hexagonal MgPtY in P-62m; DFT-PBEsol; density of states N(E) averaged over approximately E_F ± 0.2 eV: 0.749 states/eV per atom
monoclinic ordered Sc0.4In0.2Al0.4N in C2/m, +1% biaxial strain in the (010) plane; DFT-PBEsol; unit-cell parameter a: 10.22 angstrom; b: 3.087 angstrom; cell length c: 7.681 angstrom; mass density: 5.178 g/cm³; average nearest-neighbor distance: 2.115 angstrom; shortest Sc–neighbor distance in the first coordination shell: 2.133 angstrom
rhombohedral ZrLi7O6 in R3; SevenNet-0 (machine-learned potential); V/N: 10 A^3/atom
rhombohedral ordered GaP0.8As0.2 in R3m, +1.5% shear strain between [0001] and [1-100]; DFT-PBE; average nearest-neighbor distance: 2.390 angstrom; shortest P–neighbor distance in the first coordination shell: 2.380 angstrom; longest center-to-vertex distance in the P coordination polyhedron: 2.403 angstrom
orthorhombic TaSn2ScO6 in Pmm2; SevenNet-l3i5 (machine-learned potential); formation energy from the elements: -2.3 eV atom⁻¹
monoclinic Al2Fe2MnO7 in Cc; PBE+U; net magnetization: 0.0 Bohr magnetons per atom
WMoN2 in P3m1, +2.25% uniaxial strain along [0001]; DFT-PBEsol; V/N: 12 A^3/atom
trigonal Al3GaIn2N6 in P3m1, at 2.5 GPa; PBEsol+D3(BJ); computed bandgap energy: 1.1 eV
As in Cmce, at 2 GPa; r2SCAN+rVV10 (remark: doubtful: it relaxed to a cell whose proportions differ from the given one's by over 8%); density of states N(E) averaged over approximately E_F ± 0.2 eV: 0.025 states/eV per atom
monoclinic SbAl5P3As3 in Cm; DFT-PBE; m_h* (harmonic average over directions): 0.402 m0
In2Ga2AlP5 in R3m, -2.4% biaxial strain in the (0001) plane; GFN1-xTB (tight binding); strain-induced change in total energy: 11.95 meV atom⁻¹; average in-plane normal stress (+ tensile, − compressive): -3.494 GPa
CuPt-ordered GaP0.5As0.5 in R3m; DFT-PBE; unit-cell parameter a: 3.976 angstrom; cell length c: 19.49 angstrom; mass density: 4.579 g/cm³; average nearest-neighbor distance: 2.411 angstrom
orthorhombic Sc2YLuO6 in Imm2; DFT-PBEsol (remark: without LO-TO splitting); highest-frequency Γ mode without LO–TO splitting: 694 cm⁻¹
InAu7O4 in C2/m; MACE-MPA-0 (machine-learned potential); lowest q = 0 optical phonon frequency ν_opt (minus sign if imaginary): -33.82 cm⁻¹
monoclinic ordered KTa0.5Nb0.5O3 in Pm; HSE06@PBE; computed bandgap energy: 3.8 eV; vs experimental value: KTa0.5Nb0.5O3 (alloy): band gap = 3.6 eV
monoclinic Bi7Cs3Se12 in Cm, +2% uniaxial strain along [100]; PET-OMat-S+D3(BJ) (machine-learned potential); strain-induced change in total energy: 1.236 meV atom⁻¹; uniaxial stress (+ tensile, − compressive): 0.590 GPa